DFT results

At the DD-PBE0 on HSE06 geometries level, Ti at the Ga position in GaP (charge 0, spin 1/2, about D2 symmetry, nucleus: P with 4 Ga at 2.36 Å, 5.95 Å from the atom with the most spin, mean of 4 alike) (remark: the isotropic part lacks core polarization) shows an A_iso(³¹P) of 3.62 MHz and a b(³¹P) (A∥ = a + 2b) of 0.34 MHz. According to harmonic transition-state theory on optB88-vdW//rev-vdW-DF2, the reaction SiHCl3* → SiHCl2* + Cl* on Ni-terminated δ-Ni2Si(100) (axes b < a < c) precovered with 2.9 CH2CHCH2 per nm² (1.05 nm² cell) (remark: the same calculation in rev-vdW-DF2 missed its lab check on clean surfaces' barriers; the layer rearranges into a higher form than its reference, and a lower one may exist; a pose with a barely broken bond is lower; an adsorbed state may be short-lived; the barrier may be too high, as the path starts above the reactants' lowest state) has a log10 of the forward rate constant in s⁻¹ at 200 °C of 7.3, a log10 of the forward rate constant in s⁻¹ at 300 °C of 8.2 and a log10 of the forward rate constant in s⁻¹ at 400 °C of 8.8. At the DFT-r2SCAN level, an O atom (bonded to 3 In and 1 Ga; to 2 In and 1 Ga without the defect; 2.85 Å from the defect) at interstitial H (charge -1; as H on metal; nearest metals In at 1.8 Å, Ga at 2.5 Å, Ga at 2.8 Å, Ga at 2.9 Å and Ga at 3.0 Å) in amorphous oxide of In and Ga in the atomic ratio 2:1 (remark: such values missed their lab check; a learned potential made the glass; usually not the lowest form at this charge; includes a lasting rearrangement of the glass; the sign means little, as η is near 1) shows an electric quadrupole coupling constant C_Q of the O-17 nucleus of 3.27 MHz and a quadrupole asymmetry parameter η of 0.90. According to DFT-HSE06, a H interstitial in Ge (at the measured lattice, charge 0, spin 1/2, about D3d symmetry, nucleus: Ge with 4 Ge at 2.45 Å, 4.02 Å from the atom with the most spin, mean of 12 alike) (remark: this charge is never the stable one; probably depends on the cell's size; the isotropic part lacks core polarization) has an isotropic ⁷³Ge hyperfine constant of -5.19 MHz and a ⁷³Ge axial hyperfine parameter b (defined by A∥ = a + 2b) of 0.06 MHz. At the rev-vdW-DF2 level, the C54-TiSi2(111) surface step SiHCl3(a) → SiHCl2(a) + Cl(a) (Si-terminated, 4.4 CH3CH(CH3)O/nm² preadsorbed) (in-plane cell area 1.36 nm²) (remark: this method missed its lab check on clean surfaces' barriers; the layer has a lower arrangement that the search missed; the surface itself rearranges; counts from the reactant's rearranged layer; the search may have missed a lower arrangement of the layer; the barrier may be too low, as DFT didn't follow the whole path; a lower path may have been missed) shows an E_TS relative to the gas-phase reactant of 1.43 eV. According to r2SCAN+rVV10, the band of the Si-O stretch of OH bonded to Si (mixed with the bend of OH bonded to Si; motion of the slab's own bonds; the higher in wavenumber of 2 such; one mode per cell) at the reacting site after the step O-H* + O-MoCl4* → (O)2MoCl3* + HCl (earlier: MoCl5 binds at O-H and loses Cl as HCl) on amorphous SiO2 with 4.1 OH/nm² (in-plane cell area of 1.5 nm²) (remark: one small patch, and a learned potential made the glass; the product may have lower forms) has a mean internuclear distance r of the bonds taking part in the stretch of 1.597 Å, a Cartesian IFC between the bonded atoms in the bond direction of 31.7 eV/Å² and a contribution of the assigned motion to the band of 44 %. At the HSE06 on r2SCAN geometries level, an O atom (bonded to 2 In and 1 Ga; 3.52 Å from the defect) at interstitial H (charge -1; as a hydroxyl; nearest metals In at 2.5 Å, In at 2.7 Å, In at 2.8 Å, Ga at 2.8 Å and Ga at 2.9 Å) in amorphous indium gallium zinc oxide with an atomic ratio of In:Ga:Zn = 10:1:1 (remark: such values missed their lab check; a learned potential made the glass; it may ionize in a larger cell; metals trap two of the electrons, and in HSE06 such forms are almost never as stable as charge +1) shows an electric quadrupole coupling constant C_Q of the O-17 nucleus of 5.19 MHz. According to r2SCAN ΔSCF on r2SCAN+rVV10 geometries, a surface Ir atom (bonded to 9 Ir, and to N of the adsorbate; 1.2 Å below the adsorbate-free surface's top heavy atom) beside intact adsorbed MeNH2 on Ir(111), with a quarter layer of O in fcc hollows (2×2) (coverage 0.98 per nm²) (remark: its lab check passed, but had no case like this) has an Ir 4f7/2 binding energy (referenced to the Fermi level, calibrated to one measured line) of 60.55 eV, an Ir 4f7/2 relative binding energy (substrate line set to zero) of -0.26 eV, an initial-state term of ΔE_B(Ir 4f7/2) relative to the substrate line of -0.38 eV and an Ir 4f7/2 XPS shift due to final-state effects, measured from the substrate's own peak of 0.12 eV. At the DD-r2SCAN level, an O-site vacancy in wurtzite BeO (space group #186) (net magnetization 0 μB (q = 0), 1 μB (q = -1)) (remark: one charge is never the lowest (negative U); such values missed their lab check) shows a structural relaxation energy of the q = 0 state from the atomic positions of the q = -1 state of 1.75 eV, a Huang–Rhys factor S for relaxation in charge state 0 from the geometry of charge state -1 of 20, an effective vibrational energy ħΩ of the charge 0 state along the 0/-1 configuration coordinate of 80 meV, a structural relaxation energy of the q = -1 state from the atomic positions of the q = 0 state of 1.55 eV, a Huang–Rhys factor S for relaxation in charge state -1 from the geometry of charge state 0 of 18 and an effective vibrational energy ħΩ of the charge -1 state along the 0/-1 configuration coordinate of 77 meV. At the DFT-r2SCAN level, an O atom (of a hydroxyl; neighbours Ga at 1.92 Å (which has 4 O), Ga at 1.94 Å (5 O); H at 0.990 Å; 0.99 Å from the defect) at interstitial H (charge +1; as a hydroxyl; nearest metals Ga at 2.4 Å, Ga at 2.4 Å, Ga at 2.6 Å, Ga at 2.9 Å and Ga at 2.9 Å) in amorphous oxide of Ga and Zn in the atomic ratio 2:1 (remark: such values missed their lab check; a learned potential made the glass; includes a lasting rearrangement of the glass) shows an electric quadrupole coupling constant C_Q of the O-17 nucleus of 6.37 MHz and a quadrupole asymmetry parameter η of 0.51. At the DD-RSH-CAM level, Pd at the Ga position in ordered Ga0.5Al0.5Sb (space group #115) (ordered alloy) (remark: a lower state may be missing; a further charge may be stable) shows a most positive stable charge state of 0.00 e. At the ωB97M-V//ωB97X-D3(BJ) level, the gas-phase dissociation MnCp(C2Me2)(CO)⁻ → Mn(C2Me2)(CO) + Cp⁻ (C2Me2: 2-butyne) (remark: not checked against measurements; a ground state's spin is unsure; spin-contaminated) shows a dissociation energy (T = 0 K) of 2.22 eV. According to harmonic transition-state theory on RPBE//rev-vdW-DF2, the reaction Co(acac)2* → Co(CH3C(O)CHC(CH2)O)(acac)* + H* on Si-terminated CoSi2(111) precovered with 4.7 I per nm² (1.49 nm² cell, acac: acetylacetonate) (remark: the layer rearranges into a higher form than its reference, and a lower one may exist; may be too fast, as any rise to the separated fragments isn't counted; the reactant is unbound in this method, so this means little) has a log10 of the forward rate constant in s⁻¹ at 200 °C of -13.5, a log10 of the forward rate constant in s⁻¹ at 300 °C of -9.2 and a log10 of the forward rate constant in s⁻¹ at 400 °C of -6.2. At the HSE06 on r2SCAN geometries level, an O atom (bonded to 1 In and 3 Zn at 1.96 to 2.28 Å) in amorphous indium gallium zinc oxide with an atomic ratio of In:Ga:Zn = 1:1:2 (defect-free, melt-quenched sample 7) (remark: such values missed their lab check; a learned potential made the glass) shows an electric quadrupole coupling constant C_Q of the O-17 nucleus of 2.61 MHz. At the DFT-r2SCAN level, a F interstitial paired with Mg at the Si position in 4H-SiC (4H polytype, charge +1, C1 but nearly Cs symmetry, atom: the defect's Mg, with 1 F, 4 C and 3 Si as neighbours) (remark: the ground state's spin is unsure) shows a highest single-atom vibrational wavenumber with all other atoms frozen of 529 cm^-1, an Einstein wavenumber along the intermediate principal axis (all other atoms fixed) of 408 cm^-1 and a lowest vibrational wavenumber from the single-atom partial Hessian (all other atoms frozen) of 351 cm^-1. At the DFT-r2SCAN level, a Be interstitial paired with Cd at the Ga position in GaN (charge +1, C1 but nearly Cs symmetry, local vibrational mode: the 7th highest of 7, in a phonon gap) shows a lesser of the fractional contributions to the mode kinetic energy from the 2 Ga neighbours 2.29 Å away from the Be of the defect of 0.04. According to harmonic transition-state theory on rev-vdW-DF2, the reaction SiH4* → SiH3* + H* on Si-terminated IrSi(011) (axes b < a < c) precovered with 4.4 PF3 per nm² (in-plane cell area 1.57 nm²) (remark: this method missed its lab check on clean surfaces' barriers; the saddle is mainly another motion than the bond's breaking) has a log10 of the forward rate constant in s⁻¹ at 200 °C of 9.4, a log10 of the forward rate constant in s⁻¹ at 300 °C of 9.7, a log10 of the forward rate constant in s⁻¹ at 400 °C of 9.9 and a log10(s_r) at 300 °C, with s_r the reactive sticking coefficient without blocking by the layer of -2.5. At the DFT-r2SCAN level, aluminum-doped diamond (Fd-3m, 0.781% of C sites substituted, 1.4×10²¹ cm⁻³) (regularly spaced neutral dopants, constrained to the pristine r2SCAN cell) (remark: not checked against measurements) shows a calculated lattice-strain component of ΔE_g upon doping of -0.033 eV. According to r2SCAN-D4/SMD//B3LYP-D4, the cleavage of the Si–Si bond in the Si cluster model SiF3-SiH3 by aqueous NH2O⁻ (3 additional explicit H₂O, etchant at 1 mol L⁻¹, associative reaction path) (remark: this method missed its lab check; no saddle was found, so a constrained structure stands in for it) has a G_rel of the 1st TS (forming Si–N bond, 25 °C, zero at separated reactants) of 38.7 kJ mol⁻¹. According to r2SCAN on HSE06 geometries, Ta at the Al position in AlN (charge 0, spin 1, about C3v symmetry, nucleus: Ta with 5 N at 2.04 to 2.65 Å, part of the defect and with the most spin) has a local spin population from Voronoi analysis of 1.275 electrons. According to DFT-PBEsol, the step along [010] on the (100) surface of Co (space group Fm-3m) (unreconstructed, one layer high, from the vicinal (501) surface with terraces 8.7 Å wide) has a drop in ledge energy per repeat length on geometry optimization of 59 meV, a number of extra broken bonds per step period relative to the terraces (2.94 Å cutoff) of 2, a periodicity L along the step direction of 3.46 Å and a h_step of 1.73 Å. At the optB86b-vdW on r2SCAN geometries level, Ti at the Ni position in NiSi2 (space group #225) (chemical potentials bounded by the elemental phases or spontaneous vacancy formation, competing compounds not considered) (remark: not checked against measurements) shows a solution energy of Ti under Ni-rich conditions, relative to bulk Ti of 1.74 eV and a solution energy of Ti under Si-rich conditions, relative to bulk Ti of 0.76 eV. According to DFT-r2SCAN, an O atom (bonded to 2 In and 2 Zn; 2.75 Å from the defect) at an O vacancy (charge +2; the missing O was bonded to 2 In, 1 Ga and 1 Zn; nearest metals Ga at 1.6 Å, Zn at 1.9 Å, In at 2.5 Å, In at 2.7 Å and In at 3.3 Å) in amorphous indium gallium zinc oxide with an atomic ratio of In:Ga:Zn = 2:1:2 (remark: such values missed their lab check; a learned potential made the glass; includes a lasting rearrangement of the glass) has an electric quadrupole coupling constant C_Q of the O-17 nucleus of -2.60 MHz and a quadrupole asymmetry parameter η of 0.74. According to r2SCAN on r2SCAN+rVV10 geometries, a C atom (bonded to O and Mo; one of 4 alike) of intact adsorbed Mo(CO)6 on bare h-La2O3(0001) (surface coverage 0.83 nm⁻²) (remark: a bond of the surface opens) has a Bader atomic charge q(C) in the electronic ground state of 0.84 e and a peak-to-peak variation of the initial-state carbon 1s shift among like atoms of 0.36 eV.